CH3NC(CH3)NCH2 on Ni-terminated δ-Ni2Si(100), indexed with b < a < c
functional: detailed balance with unit sticking on r2SCAN+rVV10//rev-vdW-DF2
remark: the same calculation in rev-vdW-DF2 missed its lab check on binding energies
log₁₀ of the desorption rate coefficient in s⁻¹ at 200 °C: -13.5
log₁₀ of the desorption rate coefficient in s⁻¹ at 300 °C: -7.9
log₁₀ of the desorption rate coefficient in s⁻¹ at 400 °C: -4.0

AlCl on Mo(111)
functional: detailed balance with unit sticking on RPBE//rev-vdW-DF2
remark: the same calculation in rev-vdW-DF2 missed its lab check on binding energies; some starts fell apart, so it may be short-lived
log₁₀ of the desorption rate coefficient in s⁻¹ at 200 °C: -15.6
log₁₀ of the desorption rate coefficient in s⁻¹ at 300 °C: -10.1
log₁₀ of the desorption rate coefficient in s⁻¹ at 400 °C: -6.3

C2H2 on Ru(0001)
functional: detailed balance with unit sticking on RPBE//rev-vdW-DF2
remark: the same calculation in rev-vdW-DF2 missed its lab check on binding energies
log₁₀ of the desorption rate coefficient in s⁻¹ at 200 °C: -8.7
log₁₀ of the desorption rate coefficient in s⁻¹ at 300 °C: -4.2
log₁₀ of the desorption rate coefficient in s⁻¹ at 400 °C: -1.1

adsorbed MoO2 on silicon-terminated MoSi2(10-11) (hexagonal polymorph)
functional: detailed balance with unit sticking on r2SCAN+rVV10//rev-vdW-DF2
remark: the same calculation in rev-vdW-DF2 missed its lab check on binding energies
log₁₀ of the desorption rate coefficient in s⁻¹ at 200 °C: -46.5
log₁₀ of the desorption rate coefficient in s⁻¹ at 300 °C: -35.1
log₁₀ of the desorption rate coefficient in s⁻¹ at 400 °C: -27.1